Relaxed structures from a DFT study of a Si dangling bond (backed by three O) near the interface of SiO2 on Si(001) (model 4)

They can include metastable forms and reference structures, such as a clean host or a free molecule. Learned potentials proposed many of the starting structures, and made any amorphous part.

A reaction's end (H7O109Si165, charge +1), relaxed in r2SCAN:
281
Lattice="11.5491 0 0 0 11.5491 0 0.6552 -0.0234 34.7783" pbc="T T T"
Si 10.499 0.014 0.223
O 7.766 7.346 0.256
Si 6.173 11.213 0.355
O 9.933 1.505 0.523
Si 6.211 7.724 0.537
Si 1.319 0.005 0.768
Si 1.333 3.954 0.788
O 6.248 1.201 0.892
Si 10.49 4.206 0.923
Si 1.495 7.694 1.046
Si 10.65 7.715 1.05
O 5.55 6.349 1.086
O 9.709 10.763 1.394
O 5.911 3.774 1.666
Si 1.872 1.952 2.013
Si 9.828 2.269 2.004
Si 6.005 9.552 2.016
Si 5.98 2.199 2.163
Si 1.993 5.725 2.224
Si 1.947 9.696 2.15
Si 5.854 5.299 2.29
Si 9.956 5.918 2.347
Si 9.886 9.449 2.359
Si 3.914 1.883 3.325
Si 4.007 9.599 3.344
Si 7.933 1.948 3.439
Si 0.089 1.922 3.526
Si 7.883 5.725 3.476
Si 7.846 9.508 3.509
Si 3.928 5.633 3.575
Si 0.208 9.63 3.729
Si 0.222 5.754 3.758
Si 4.001 11.52 4.748
Si 3.984 7.671 4.786
Si 7.893 11.521 4.781
Si 3.928 3.705 4.878
Si 7.912 3.818 4.874
Si 7.817 7.618 4.888
Si 0.16 0.043 4.96
Si 0.148 3.777 4.979
Si 0.204 7.692 5.042
Si 5.936 11.54 6.135
Si 5.919 3.787 6.172
Si 5.881 7.656 6.205
Si 2.133 11.536 6.235
Si 2.078 3.755 6.309
Si 9.77 3.809 6.302
Si 2.155 7.68 6.302
Si 9.751 7.659 6.263
Si 9.753 11.526 6.251
Si 5.916 9.608 7.534
Si 5.937 1.884 7.562
Si 9.758 1.881 7.637
Si 2.115 5.72 7.618
Si 5.899 5.716 7.551
Si 9.773 5.743 7.627
Si 2.119 9.618 7.628
Si 9.759 9.589 7.602
Si 2.109 1.861 7.666
Si 7.822 5.737 8.931
Si 7.823 9.585 8.932
Si 4.047 1.898 8.986
Si 7.83 1.893 8.974
Si 11.699 1.869 8.981
Si 4.028 5.715 8.979
Si 11.716 5.733 8.956
Si 4.044 9.611 8.983
Si 11.701 9.581 8.953
Si 7.84 3.838 10.317
Si 11.706 3.814 10.328
Si 11.716 7.646 10.318
Si 4.034 7.651 10.323
Si 7.831 7.654 10.298
Si 4.039 11.535 10.349
Si 7.827 11.496 10.298
Si 11.68 11.496 10.328
Si 4.039 3.815 10.367
Si 2.082 3.808 11.692
Si 5.967 3.837 11.735
Si 9.765 3.847 11.68
Si 2.098 7.625 11.675
Si 5.947 7.639 11.71
Si 9.767 7.645 11.652
Si 2.074 11.499 11.654
Si 5.961 11.53 11.715
Si 9.734 11.518 11.666
Si 2.054 1.864 13.014
Si 9.701 1.914 13.012
Si 2.106 9.564 12.995
Si 5.916 9.581 13.031
Si 9.766 9.573 12.989
Si 6.016 1.911 13.078
Si 2.102 5.717 13.086
Si 5.969 5.742 13.137
Si 9.773 5.759 13.082
Si 4.032 1.808 14.289
Si 11.617 1.901 14.32
Si 7.854 9.609 14.348
Si 11.713 9.593 14.306
Si 11.703 5.76 14.44
Si 3.996 9.507 14.393
Si 4.025 5.684 14.476
Si 7.897 5.769 14.541
Si 7.9 2.009 14.558
Si 11.724 11.514 15.647
Si 3.981 3.655 15.696
Si 11.618 3.784 15.73
Si 4.057 11.453 15.673
Si 7.902 11.501 15.724
Si 3.985 7.622 15.823
Si 7.796 7.777 15.804
Si 11.736 7.75 15.758
Si 7.998 3.944 16.084
Si 2.117 0.288 16.907
Si 2.021 3.364 16.875
Si 5.98 0.046 17.033
Si 9.776 8.03 17.018
Si 9.844 11.37 17.019
O 6.789 4.004 17.224
Si 5.899 7.601 17.197
Si 2.052 7.706 17.19
Si 5.436 3.113 17.439
Si 9.963 3.97 17.413
O 5.959 1.582 17.546
O 2.037 1.827 17.455
O 9.838 9.704 17.727
H 5.962 6.256 17.822
O 1.967 4.325 18.178
O 2.129 10.887 18.213
O 9.911 0.72 18.377
O 9.773 7.217 18.427
O 6.096 10.638 18.359
Si 1.863 5.875 18.61
H 9.927 9.683 18.709
O 4.629 3.31 18.833
Si 2.441 9.417 18.812
Si 5.592 9.182 18.893
Si 9.841 2.247 19.011
Si 10.367 5.779 18.983
O 4.005 9.28 19.2
O 0.395 6.011 19.303
O 3.13 6.113 19.568
O 8.431 2.369 19.796
O 11.039 2.485 20.084
O 1.619 9.441 20.212
O 6.338 8.814 20.29
H 10.156 9.627 20.341
Si 4.572 2.808 20.38
O 9.642 5.534 20.406
O 5.43 6.374 20.72
O 0.895 0.443 20.775
O 3.607 1.583 20.832
O 6.031 2.264 20.762
Si 3.962 5.725 20.887
Si 7.556 2.432 21.157
O 4.118 4.141 21.173
Si 6.323 7.571 21.344
Si 11.704 1.753 21.373
Si 1.383 10.561 21.375
O 7.832 7.069 21.537
Si 9.294 6.428 21.723
Si 10.348 9.25 21.768
O 7.722 3.841 21.94
O 10.364 7.635 21.878
O 3.107 6.361 22.08
O 8.012 1.28 22.201
O 1.016 2.822 22.238
O 2.736 10.944 22.175
Si 3.63 0.769 22.28
O 11.754 9.888 22.276
O 10.597 1.135 22.361
H 4.99 0.375 22.636
O 9.077 9.865 22.553
O 5.683 7.976 22.764
O 9.344 5.491 23.047
Si 9.276 1.391 23.229
O 3.043 1.77 23.423
Si 8.443 4.176 23.356
Si 1.919 2.925 23.609
Si 2.843 5.988 23.622
O 9.317 2.896 23.831
O 2.562 4.403 23.779
O 1.547 6.862 24.052
Si 8.733 10.252 24.093
Si 5.389 7.545 24.297
O 7.152 10.153 24.347
O 9.173 0.249 24.354
O 4.197 6.45 24.407
O 7.342 4.457 24.501
O 1.038 2.642 24.943
O 6.751 6.94 24.952
O 9.56 9.216 24.998
O 5.031 8.873 25.147
Si 0.915 7.068 25.52
Si 6.112 10.012 25.58
Si 7.235 5.572 25.661
O 11.164 6.113 25.735
O 11.966 8.588 25.836
O 5.218 2.42 25.907
O 5.307 11.378 25.858
H 5.44 3.299 26.235
Si 10.467 9.044 26.323
O 8.651 5.676 26.406
Si 0.927 2.313 26.524
O 2.108 6.568 26.49
Si 5.502 1.124 26.816
O 11.258 1.288 26.783
O 6.127 5.128 26.77
Si 10.055 6.254 26.922
O 6.994 9.554 26.876
O 2.282 1.592 27.011
O 10.38 10.409 27.136
O 9.887 7.837 27.242
O 7.012 1.064 27.385
O 0.706 3.636 27.425
Si 10.648 0.259 27.869
O 2.701 10.698 27.92
Si 2.596 6.598 28.022
O 4.526 1.038 28.126
Si 5.724 5.927 28.139
O 4.132 6.126 28.145
Si 2.94 0.736 28.202
O 10.578 5.467 28.232
O 6.567 7.307 28.222
O 4.869 9.249 28.228
Si 6.443 8.924 28.265
O 9.339 0.951 28.487
O 2.459 8.125 28.509
Si 11.916 4.641 28.646
Si 7.813 1.352 28.75
Si 3.354 9.445 28.697
O 1.631 5.634 28.88
O 7.63 2.92 29.112
O 11.63 11.45 29.094
O 6.183 5.089 29.423
O 7.228 9.534 29.535
O 2.293 1.103 29.659
O 7.238 0.536 30.015
O 11.655 3.897 30.043
Si 6.737 3.764 30.152
Si 0.94 0.457 30.337
O 3.431 9.757 30.263
O 5.445 2.958 30.718
Si 7.3 10.639 30.73
H 7.101 6.851 30.763
O 11.592 1.538 31.127
O 7.654 4.227 31.404
O 1.317 10.803 31.359
Si 11.651 3.118 31.454
O 6.889 7.466 31.47
Si 2.537 9.767 31.593
O 8.672 10.589 31.605
O 6.03 10.514 31.718
O 2.009 8.284 31.997
Si 5.002 2.602 32.242
O 4.354 7.099 32.221
O 4.513 1.078 32.324
O 1.432 3.296 32.335
O 10.428 3.63 32.368
Si 5.907 7.007 32.663
O 3.583 10.229 32.731
Si 4.931 11.116 32.734
O 3.899 3.645 32.774
O 2.191 5.719 32.79
Si 2.866 7.186 32.842
Si 7.176 4.203 32.967
O 9.534 8.728 33.15
Si 9.212 10.313 33.109
O 6.303 2.854 33.186
Si 2.446 4.167 33.229
O 6.243 5.505 33.172
O 10.047 6.112 33.269
O 10.6 11.073 33.534
Si 10.002 4.515 33.664
O 6.143 8.039 33.898
O 8.436 4.17 33.956
Si 9.774 7.471 34.131
O 8.087 10.798 34.181
O 5.474 11.105 34.248
H 2.744 0.057 34.296
O 2.925 7.665 34.38

A reaction's end (H7O109Si165, charge +1), relaxed in r2SCAN:
281
Lattice="11.5491 0 0 0 11.5491 0 0.6552 -0.0234 34.7783" pbc="T T T"
Si 10.5 0.014 0.226
O 7.758 7.348 0.249
Si 6.172 11.21 0.361
O 9.93 1.504 0.521
Si 6.204 7.725 0.542
Si 1.319 0.004 0.772
Si 1.33 3.952 0.789
O 6.241 1.201 0.889
Si 10.489 4.205 0.927
Si 1.488 7.693 1.049
O 5.546 6.345 1.083
Si 10.644 7.714 1.056
O 9.703 10.758 1.388
O 5.908 3.773 1.661
Si 1.871 1.952 2.016
Si 9.825 2.267 2.005
Si 6.001 9.551 2.022
Si 5.977 2.199 2.164
Si 1.991 5.724 2.224
Si 1.944 9.694 2.152
Si 5.85 5.298 2.291
Si 9.95 5.916 2.351
Si 9.881 9.45 2.362
Si 3.913 1.883 3.329
Si 4.003 9.6 3.349
Si 7.929 1.948 3.44
Si 0.086 1.922 3.528
Si 7.877 5.725 3.479
Si 7.843 9.509 3.514
Si 3.926 5.633 3.577
Si 0.204 9.631 3.73
Si 0.22 5.754 3.759
Si 3.981 7.671 4.789
Si 3.997 11.521 4.752
Si 7.89 11.523 4.784
Si 3.924 3.707 4.882
Si 7.907 3.817 4.877
Si 7.814 7.618 4.891
Si 0.156 0.044 4.962
Si 0.144 3.778 4.982
Si 0.2 7.693 5.043
Si 5.933 11.541 6.138
Si 5.916 3.788 6.176
Si 5.878 7.657 6.208
Si 2.129 11.538 6.239
Si 2.074 3.757 6.313
Si 9.766 3.81 6.304
Si 2.151 7.681 6.305
Si 9.747 7.659 6.265
Si 9.749 11.527 6.254
Si 5.914 9.61 7.537
Si 5.934 1.885 7.566
Si 9.754 1.882 7.639
Si 2.109 5.723 7.622
Si 5.897 5.718 7.555
Si 9.769 5.745 7.628
Si 2.115 9.619 7.631
Si 9.756 9.59 7.604
Si 2.104 1.862 7.67
Si 7.82 5.74 8.935
Si 7.821 9.586 8.936
Si 4.044 1.899 8.988
Si 7.827 1.893 8.976
Si 11.694 1.87 8.985
Si 4.024 5.718 8.981
Si 11.71 5.736 8.96
Si 4.041 9.613 8.985
Si 11.697 9.583 8.956
Si 7.837 3.839 10.319
Si 11.7 3.817 10.33
Si 11.708 7.65 10.322
Si 4.031 7.654 10.326
Si 7.83 7.657 10.303
Si 7.826 11.498 10.302
Si 11.674 11.498 10.333
Si 4.035 3.818 10.368
Si 4.036 11.537 10.352
Si 2.077 3.811 11.691
Si 5.963 3.841 11.735
Si 9.76 3.848 11.684
Si 2.093 7.63 11.675
Si 5.944 7.643 11.712
Si 9.763 7.654 11.663
Si 2.07 11.5 11.654
Si 5.958 11.529 11.717
Si 9.73 11.516 11.675
Si 2.047 1.868 13.011
Si 9.698 1.915 13.018
Si 2.093 9.567 12.997
Si 5.921 9.583 13.037
Si 9.758 9.579 13.011
Si 6.016 1.914 13.076
Si 2.094 5.721 13.083
Si 5.972 5.745 13.136
Si 9.768 5.761 13.084
Si 4.027 1.809 14.28
Si 11.617 1.891 14.324
Si 11.712 9.601 14.324
Si 11.699 5.771 14.442
Si 3.99 9.512 14.382
Si 7.843 9.616 14.375
Si 4.021 5.688 14.467
Si 7.895 5.785 14.546
Si 7.894 1.999 14.561
Si 3.978 3.658 15.685
Si 11.626 3.786 15.717
Si 4.046 11.457 15.664
Si 11.693 11.522 15.672
Si 3.982 7.628 15.811
Si 7.827 7.777 15.831
Si 11.69 7.751 15.766
Si 7.916 11.512 15.753
Si 7.998 3.945 16.063
Si 2.104 0.289 16.894
Si 2.023 3.361 16.87
Si 5.968 0.054 17.019
Si 9.777 8.151 17.09
Si 9.838 11.266 17.085
O 6.796 4.002 17.215
Si 5.897 7.604 17.178
Si 2.035 7.697 17.152
Si 5.438 3.123 17.422
Si 9.967 3.969 17.391
O 2.044 1.828 17.462
O 5.926 1.585 17.559
O 9.844 9.709 17.662
H 5.933 6.271 17.835
O 1.981 4.323 18.178
O 2.147 10.891 18.215
O 9.907 0.705 18.407
O 6.039 10.652 18.36
O 9.786 7.244 18.466
Si 1.865 5.877 18.589
O 4.655 3.351 18.835
Si 2.427 9.4 18.77
Si 10.373 5.791 18.942
Si 5.563 9.182 18.869
Si 9.829 2.237 18.982
O 3.977 9.246 19.219
O 0.401 6.001 19.302
O 3.127 6.125 19.561
O 8.409 2.394 19.767
O 10.992 2.489 20.111
H 10.244 9.33 20.118
O 1.581 9.434 20.183
O 6.313 8.828 20.282
Si 4.574 2.828 20.364
O 9.656 5.527 20.39
H 9.936 9.982 20.384
O 5.439 6.363 20.73
O 0.869 0.44 20.767
O 3.604 1.599 20.813
O 6.02 2.276 20.791
Si 3.958 5.729 20.87
Si 7.557 2.452 21.129
O 4.104 4.147 21.175
Si 6.312 7.586 21.321
Si 1.427 10.578 21.315
Si 11.688 1.761 21.369
O 7.846 7.12 21.508
Si 9.261 6.396 21.681
O 7.729 3.858 21.926
O 10.379 7.615 21.864
O 3.111 6.373 22.072
Si 10.418 9.171 22.074
O 2.759 10.952 22.135
O 8.037 1.303 22.178
O 1.01 2.82 22.236
Si 3.645 0.789 22.254
O 11.8 9.89 22.277
O 10.621 1.11 22.395
H 5 0.391 22.622
O 9.098 9.893 22.565
O 5.702 7.98 22.761
O 9.321 5.52 23.04
Si 9.284 1.422 23.218
Si 8.434 4.189 23.346
O 3.042 1.767 23.41
Si 1.92 2.924 23.601
Si 2.852 5.986 23.607
O 9.336 2.926 23.814
O 2.559 4.404 23.772
O 1.557 6.867 24.046
Si 8.721 10.298 24.134
Si 5.397 7.538 24.287
O 9.145 0.29 24.36
O 4.206 6.444 24.397
O 7.155 10.141 24.365
O 7.336 4.454 24.494
O 1.045 2.64 24.939
O 6.76 6.939 24.947
O 9.635 9.25 24.939
O 5.031 8.864 25.143
Si 0.932 7.053 25.52
Si 6.1 10 25.599
Si 7.233 5.567 25.659
O 11.166 6.116 25.716
O 11.988 8.581 25.829
O 5.226 2.412 25.899
O 5.307 11.371 25.863
H 5.437 3.293 26.229
Si 10.495 9.048 26.313
O 8.658 5.665 26.39
Si 0.932 2.317 26.523
O 2.116 6.545 26.487
Si 5.505 1.123 26.819
O 11.262 1.29 26.78
O 6.126 5.125 26.764
Si 10.057 6.252 26.904
O 6.998 9.544 26.879
O 2.286 1.596 27.011
O 10.385 10.414 27.114
O 9.875 7.841 27.198
O 7.016 1.057 27.384
O 0.703 3.642 27.418
Si 10.654 0.26 27.868
O 2.714 10.699 27.907
Si 2.604 6.592 28.023
O 4.529 1.043 28.125
Si 5.731 5.92 28.14
O 4.139 6.125 28.145
Si 2.943 0.736 28.202
O 10.589 5.485 28.219
O 6.577 7.298 28.208
O 4.877 9.243 28.229
Si 6.45 8.912 28.276
O 9.339 0.94 28.481
O 2.462 8.126 28.485
Si 11.918 4.644 28.646
Si 3.358 9.444 28.693
Si 7.814 1.343 28.753
O 1.636 5.634 28.88
O 7.637 2.91 29.116
O 11.636 11.439 29.086
O 6.186 5.069 29.41
O 7.24 9.526 29.535
O 2.292 1.099 29.655
O 7.238 0.523 30.012
O 11.645 3.899 30.035
Si 6.738 3.754 30.155
Si 0.939 0.454 30.337
O 3.422 9.753 30.256
O 5.447 2.947 30.715
Si 7.304 10.629 30.737
H 7.229 6.787 30.874
O 11.586 1.54 31.109
O 7.653 4.231 31.402
O 1.315 10.801 31.356
Si 11.649 3.119 31.452
O 6.864 7.459 31.455
Si 2.534 9.761 31.593
O 8.675 10.586 31.607
O 6.026 10.503 31.713
O 2.005 8.278 31.988
Si 5 2.596 32.243
O 4.349 7.098 32.222
O 4.517 1.07 32.317
O 1.437 3.291 32.319
O 10.429 3.635 32.365
Si 5.899 7.006 32.669
O 3.583 10.223 32.725
Si 4.931 11.109 32.736
O 3.897 3.639 32.768
O 2.189 5.712 32.779
Si 2.859 7.181 32.843
Si 7.176 4.2 32.969
O 9.535 8.726 33.148
Si 9.214 10.311 33.117
O 6.304 2.85 33.181
Si 2.443 4.161 33.23
O 6.245 5.504 33.168
O 10.039 6.112 33.267
O 10.601 11.075 33.532
Si 10.004 4.515 33.669
O 6.13 8.038 33.902
O 8.438 4.163 33.953
Si 9.772 7.47 34.136
O 8.084 10.797 34.178
O 5.476 11.099 34.246
H 2.741 0.058 34.297
O 2.91 7.664 34.376

A reaction's end (H7O109Si165, charge +1), relaxed in HSE06:
281
Lattice="11.5491 0 0 0 11.5491 0 0.6552 -0.0234 34.7783" pbc="T T T"
Si 10.498 0.009 0.253
O 7.78 7.35 0.293
Si 6.165 11.208 0.371
O 9.939 1.497 0.56
Si 6.224 7.716 0.572
Si 1.323 3.949 0.81
Si 1.313 11.543 0.806
O 6.225 1.189 0.923
Si 10.486 4.199 0.947
O 5.566 6.343 1.12
Si 1.483 7.695 1.088
Si 10.645 7.707 1.099
O 9.713 10.748 1.416
O 5.911 3.767 1.702
Si 1.867 1.95 2.035
Si 9.83 2.265 2.033
Si 5.999 9.549 2.037
Si 5.973 2.192 2.189
Si 1.984 5.717 2.245
Si 1.935 9.694 2.192
Si 5.854 5.29 2.321
Si 9.95 5.905 2.376
Si 9.883 9.448 2.394
Si 3.906 1.882 3.347
Si 4.003 9.597 3.367
Si 0.09 1.921 3.55
Si 7.93 1.944 3.459
Si 7.88 5.718 3.505
Si 7.839 9.511 3.532
Si 3.921 5.629 3.591
Si 0.218 5.747 3.779
Si 0.2 9.629 3.763
Si 3.978 7.668 4.8
Si 3.996 11.519 4.764
Si 7.889 11.521 4.8
Si 3.921 3.703 4.894
Si 7.908 3.811 4.895
Si 7.812 7.617 4.904
Si 0.156 0.045 4.984
Si 0.145 3.774 5
Si 0.197 7.685 5.061
Si 5.931 11.54 6.148
Si 5.913 3.785 6.184
Si 5.874 7.654 6.216
Si 2.131 11.536 6.25
Si 2.075 3.753 6.324
Si 9.767 3.806 6.317
Si 2.151 7.678 6.314
Si 9.744 7.655 6.276
Si 9.748 11.526 6.267
Si 5.91 9.607 7.54
Si 5.932 1.884 7.571
Si 9.753 1.879 7.649
Si 2.111 5.719 7.625
Si 5.894 5.714 7.556
Si 9.767 5.741 7.635
Si 2.115 9.616 7.636
Si 9.755 9.586 7.609
Si 2.106 1.859 7.676
Si 7.815 5.736 8.933
Si 7.818 9.582 8.933
Si 4.044 1.898 8.991
Si 7.825 1.892 8.978
Si 11.696 1.868 8.985
Si 4.024 5.714 8.982
Si 11.712 5.731 8.957
Si 4.04 9.61 8.986
Si 11.697 9.579 8.954
Si 7.834 3.838 10.315
Si 11.702 3.815 10.325
Si 4.03 7.649 10.321
Si 11.713 7.645 10.315
Si 7.825 7.652 10.295
Si 4.035 11.535 10.348
Si 7.822 11.493 10.294
Si 11.676 11.495 10.325
Si 4.035 3.815 10.367
Si 9.763 7.642 11.642
Si 2.07 11.499 11.646
Si 2.078 3.809 11.686
Si 5.962 3.838 11.73
Si 9.76 3.849 11.671
Si 2.094 7.623 11.669
Si 5.942 7.636 11.704
Si 5.956 11.529 11.708
Si 9.729 11.518 11.657
Si 2.047 1.864 13.002
Si 9.693 1.916 12.996
Si 2.104 9.564 12.981
Si 5.91 9.58 13.018
Si 9.764 9.572 12.973
Si 6.013 1.911 13.066
Si 2.098 5.717 13.077
Si 5.966 5.741 13.128
Si 9.769 5.76 13.071
Si 4.027 1.805 14.268
Si 11.607 1.904 14.301
Si 7.852 9.608 14.322
Si 11.711 9.593 14.286
Si 11.698 5.761 14.428
Si 3.991 9.505 14.378
Si 7.896 2.01 14.541
Si 4.021 5.683 14.463
Si 7.895 5.769 14.526
Si 11.717 11.516 15.62
Si 3.974 3.65 15.673
Si 11.604 3.783 15.712
Si 11.741 7.755 15.736
Si 4.053 11.454 15.652
Si 7.9 11.498 15.694
Si 3.982 7.622 15.806
Si 7.792 7.781 15.777
Si 7.992 3.942 16.066
Si 2.012 3.363 16.844
Si 2.108 0.291 16.875
Si 5.981 0.045 17
Si 9.774 8.033 16.985
Si 9.839 11.371 16.995
O 6.774 4.008 17.192
Si 5.899 7.608 17.173
Si 2.053 7.708 17.174
O 2.026 1.828 17.419
Si 5.432 3.106 17.411
Si 9.953 3.962 17.399
O 5.972 1.584 17.496
O 9.835 9.704 17.698
H 5.975 6.266 17.798
O 1.968 4.333 18.137
O 2.107 10.884 18.174
O 9.901 0.722 18.347
O 6.102 10.641 18.326
O 9.768 7.209 18.383
Si 1.856 5.873 18.585
H 9.919 9.683 18.676
O 4.629 3.28 18.808
Si 2.438 9.428 18.785
Si 10.358 5.779 18.95
Si 5.591 9.193 18.865
Si 9.844 2.239 19
O 4.005 9.301 19.152
O 0.384 6.005 19.262
O 3.112 6.106 19.554
O 8.443 2.362 19.797
O 11.049 2.467 20.066
O 1.635 9.455 20.192
O 6.322 8.822 20.267
H 10.149 9.644 20.342
Si 4.58 2.801 20.36
O 9.633 5.548 20.373
O 6.038 2.258 20.737
O 5.412 6.391 20.697
O 0.903 0.442 20.785
O 3.616 1.585 20.83
Si 3.954 5.723 20.865
Si 7.557 2.427 21.147
O 4.136 4.143 21.138
Si 6.313 7.58 21.319
Si 11.702 1.749 21.367
Si 1.395 10.558 21.367
O 7.82 7.073 21.496
Si 9.281 6.436 21.69
Si 10.353 9.253 21.761
O 7.711 3.835 21.93
O 10.35 7.638 21.854
O 3.098 6.343 22.062
O 8.005 1.281 22.196
O 1.003 2.817 22.242
O 2.748 10.942 22.165
Si 3.632 0.77 22.276
O 10.585 1.135 22.341
O 11.769 9.872 22.258
H 4.992 0.382 22.64
O 9.098 9.867 22.567
O 5.688 7.979 22.744
O 9.331 5.495 23.008
Si 9.271 1.396 23.215
Si 8.442 4.178 23.335
O 3.033 1.767 23.413
Si 1.916 2.922 23.605
Si 2.842 5.981 23.605
O 9.321 2.903 23.805
O 2.564 4.397 23.765
O 1.548 6.852 24.043
Si 8.752 10.261 24.102
O 9.172 0.263 24.346
Si 5.391 7.547 24.275
O 4.195 6.459 24.378
O 7.176 10.146 24.366
O 7.362 4.459 24.495
O 1.05 2.646 24.948
O 6.745 6.931 24.929
O 9.588 9.243 25.013
O 5.045 8.873 25.131
Si 0.924 7.063 25.511
Si 7.243 5.577 25.649
Si 6.125 10.002 25.585
O 11.171 6.117 25.73
O 11.985 8.583 25.828
O 5.223 2.411 25.9
O 5.327 11.371 25.859
H 5.449 3.288 26.222
Si 10.497 9.047 26.329
O 8.655 5.701 26.394
Si 0.929 2.308 26.525
O 2.115 6.559 26.476
Si 5.505 1.12 26.812
O 11.26 1.285 26.773
O 6.139 5.132 26.758
Si 10.063 6.258 26.914
O 6.985 9.541 26.891
O 2.275 1.581 27.018
O 9.914 7.839 27.241
O 10.421 10.401 27.157
O 7.007 1.077 27.397
O 0.704 3.623 27.433
Si 10.658 0.265 27.868
O 2.704 10.69 27.93
Si 2.603 6.586 28.007
O 4.523 1.035 28.113
Si 5.725 5.916 28.13
O 4.133 6.103 28.13
Si 2.942 0.727 28.203
O 10.579 5.461 28.218
O 6.554 7.299 28.231
O 4.871 9.25 28.25
Si 6.439 8.914 28.281
O 9.34 0.951 28.465
O 2.471 8.111 28.492
Si 11.916 4.639 28.642
Si 3.352 9.434 28.703
Si 7.82 1.347 28.754
O 1.631 5.631 28.862
O 7.638 2.906 29.142
O 11.631 11.484 29.104
O 6.179 5.067 29.404
O 7.227 9.518 29.551
O 2.309 1.095 29.663
O 7.269 0.515 30.014
O 11.657 3.913 30.046
Si 6.736 3.763 30.159
Si 0.952 0.47 30.344
O 3.41 9.729 30.269
O 5.444 2.971 30.738
Si 7.307 10.626 30.74
H 7.13 6.842 30.822
O 11.625 1.561 31.14
O 7.649 4.25 31.402
O 1.313 10.807 31.359
Si 11.671 3.141 31.459
O 6.874 7.473 31.496
Si 2.53 9.772 31.602
O 8.664 10.571 31.635
O 6.026 10.53 31.714
O 2.009 8.296 32.035
O 4.528 1.096 32.348
Si 5.011 2.617 32.264
O 1.452 3.33 32.332
O 4.355 7.119 32.276
O 10.454 3.653 32.38
Si 5.909 7.013 32.698
O 3.578 10.261 32.724
Si 4.935 11.129 32.737
O 3.91 3.649 32.815
O 2.209 5.733 32.836
Si 2.865 7.205 32.886
Si 7.186 4.215 32.967
Si 9.211 10.313 33.139
O 6.32 2.868 33.191
O 6.252 5.511 33.187
O 9.545 8.734 33.192
Si 2.456 4.178 33.254
O 10.068 6.123 33.304
O 10.595 11.079 33.563
Si 10.016 4.523 33.678
O 8.45 4.178 33.947
O 6.157 8.032 33.937
Si 9.785 7.475 34.169
O 8.088 10.801 34.208
O 5.481 11.096 34.249
H 2.749 0.016 34.34
O 2.901 7.687 34.42
